Simulation summary

transition-state theory on rev-vdW-DF2//r²SCAN+rVV10 gives RuO4 adsorbed on a full inhibitor layer of benzotriazole (bound by benzotriazole → C6H4N3* + ½ H2; 5.0 per nm²) on bare TiN(100) (1.78 nm² cell) (remark: not checked against measurements; it binds more strongly between the inhibitors; the adsorbed precursor is ionized, so this holds only at about one per cell; with estimated vibrations) a Arrhenius activation energy of molecular desorption (250 °C) of 0.55 eV, a log10 of the rate constant of molecular desorption in s⁻¹ (150 °C) of 8.9, a log10 of the rate constant of molecular desorption in s⁻¹ (250 °C) of 10.1 and a log10 of the rate constant of molecular desorption in s⁻¹ (350 °C) of 11.0. transition-state theory on HSE06-D3(BJ)//r²SCAN+rVV10 predicts that tetrakis(dimethylamido)hafnium adsorbed on a full inhibitor layer of (dimethylamino)trimethylsilane (bound by SiMe3(NMe2) + H* → SiC3H9* + C2H7N; 0.7 per nm²) on methylated amorphous SiO₂ as a model for SiOCH, with 2.8 Si–CH₃ nm⁻² and 1.4 OH nm⁻² (1.45 nm² cell) (remark: not checked against measurements; one patch of a glass that a learned potential made; the slab may have a lower form; with estimated vibrations) has a Arrhenius activation energy of molecular desorption (250 °C) of 0.84 eV, a log10 of the rate constant of molecular desorption in s⁻¹ (150 °C) of 9.0, a log10 of the rate constant of molecular desorption in s⁻¹ (250 °C) of 11.0 and a log10 of the rate constant of molecular desorption in s⁻¹ (350 °C) of 12.2. transition-state theory on r²SCAN+rVV10 predicts that MoCl5 adsorbed on a full inhibitor layer of methanesulfonic acid (bound by MeSO3H → CH3SO3* + ½ H2; 6.1 per nm²) on bare W(110) (1.48 nm² cell) (remark: not checked against measurements; each molecule is taken to wait as the bound ion; the adsorbed precursor is ionized, so this holds only at about one per cell; with estimated vibrations) has a Arrhenius activation energy of molecular desorption (400 °C) of 1.87 eV, a log10 of the prefactor of molecular desorption in s⁻¹ (400 °C) of 16.8, a log10 of the rate constant of molecular desorption in s⁻¹ (250 °C) of -1.2, a log10 of the rate constant of molecular desorption in s⁻¹ (400 °C) of 2.9 and a log10 of the rate constant of molecular desorption in s⁻¹ (550 °C) of 5.4. transition-state theory on rev-vdW-DF2//r²SCAN+rVV10 predicts that MoCl5 adsorbed on a full inhibitor layer of N,N-dimethylaniline (bound by PhNMe2 → C8H10N* + ½ H2; 2.0 per nm²), less one molecule per cell, on clean Mo(110) (1.54 nm² cell) (remark: not checked against measurements; with estimated vibrations) has a Arrhenius activation energy of molecular desorption (400 °C) of 6.01 eV, a log10 of the rate constant of molecular desorption in s⁻¹ (250 °C) of -39.8, a log10 of the rate constant of molecular desorption in s⁻¹ (400 °C) of -26.9 and a log10 of the rate constant of molecular desorption in s⁻¹ (550 °C) of -18.7. transition-state theory on r²SCAN+rVV10 predicts that bis(ethylcyclopentadienyl)ruthenium adsorbed on a full inhibitor layer of N,N-dimethylaniline (bound by PhNMe2 → C8H10N* + ½ H2; 1.9 per nm²) on bare Ru(0001) (1.57 nm² cell) (remark: not checked against measurements; with estimated vibrations) has a Arrhenius activation energy of molecular desorption (250 °C) of 0.78 eV, a log10 of the prefactor of molecular desorption in s⁻¹ (250 °C) of 18.2, a log10 of the rate constant of molecular desorption in s⁻¹ (150 °C) of 8.9, a log10 of the rate constant of molecular desorption in s⁻¹ (250 °C) of 10.7 and a log10 of the rate constant of molecular desorption in s⁻¹ (350 °C) of 11.9. transition-state theory on optB88-vdW//r²SCAN+rVV10 predicts that HfCl4 adsorbed on a-Si₃N₄ slab terminated by NH₂ (4.3 nm⁻²) and NH (4.3 nm⁻²) (1.16 nm² cell) (remark: not checked against measurements; one patch of a glass that a learned potential made; the slab has a lower form) has a Arrhenius activation energy of molecular desorption (250 °C) of 1.91 eV, a log10 of the rate constant of molecular desorption in s⁻¹ (150 °C) of -5.0, a log10 of the rate constant of molecular desorption in s⁻¹ (250 °C) of -0.7, a log10 of the rate constant of molecular desorption in s⁻¹ (350 °C) of 2.3 and a log10 of the rate constant of molecular desorption in s⁻¹ (450 °C) of 4.4. transition-state theory on rev-vdW-DF2//r²SCAN+rVV10 gives H2O adsorbed on a full inhibitor layer of ethanol (bound by EtOH + OH* → C2H5O* + H2O; 5.4 per nm²) on amorphous Al₂O₃ surface with an OH density of 7.2 nm⁻² (1.11 nm² cell) (remark: r2SCAN+rVV10 missed its lab check on layers' densities and losses; one patch of a glass that a learned potential made; the reference surface relaxed to a lower form; the slab has a lower form) a Arrhenius activation energy of molecular desorption (250 °C) of 0.66 eV, a log10 of the rate constant of molecular desorption in s⁻¹ (150 °C) of 8.3, a log10 of the rate constant of molecular desorption in s⁻¹ (250 °C) of 9.8, a log10 of the rate constant of molecular desorption in s⁻¹ (350 °C) of 10.8 and a log10 of the rate constant of molecular desorption in s⁻¹ (450 °C) of 11.5. transition-state theory on optB88-vdW//r²SCAN+rVV10 predicts that bis(dimethylamino)dimethylsilane adsorbed on amorphous HfO₂ surface with an OH density of 6.7 nm⁻² (1.19 nm² cell) (remark: not checked against measurements; one patch of a glass that a learned potential made) has a Arrhenius activation energy of molecular desorption (250 °C) of 1.13 eV, a log10 of the rate constant of molecular desorption in s⁻¹ (150 °C) of 6.4, a log10 of the rate constant of molecular desorption in s⁻¹ (250 °C) of 9.0, a log10 of the rate constant of molecular desorption in s⁻¹ (350 °C) of 10.7 and a log10 of the rate constant of molecular desorption in s⁻¹ (450 °C) of 11.9. transition-state theory on ωB97M-V//r²SCAN+rVV10 predicts that butanal adsorbed on amorphous TiO₂ surface with an OH density of 4.1 nm⁻² (1.46 nm² cell) (remark: not checked against measurements; one patch of a glass that a learned potential made) has a Arrhenius activation energy of molecular desorption (250 °C) of 1.12 eV, a log10 of the rate constant of molecular desorption in s⁻¹ (150 °C) of 4.4, a log10 of the rate constant of molecular desorption in s⁻¹ (250 °C) of 7.0, a log10 of the rate constant of molecular desorption in s⁻¹ (350 °C) of 8.7 and a log10 of the rate constant of molecular desorption in s⁻¹ (450 °C) of 9.9. transition-state theory on optB88-vdW//r²SCAN+rVV10 gives bis(cyclopentadienyl)ruthenium adsorbed on a full inhibitor layer of 3-hexyne (bound by hexyne → C6H9* + ½ H2; 2.7 per nm²) on clean Cu(111) (1.48 nm² cell) (remark: not checked against measurements; with estimated vibrations) a Arrhenius activation energy of molecular desorption (250 °C) of 0.59 eV, a log10 of the rate constant of molecular desorption in s⁻¹ (150 °C) of 9.3, a log10 of the rate constant of molecular desorption in s⁻¹ (250 °C) of 10.6 and a log10 of the rate constant of molecular desorption in s⁻¹ (350 °C) of 11.5.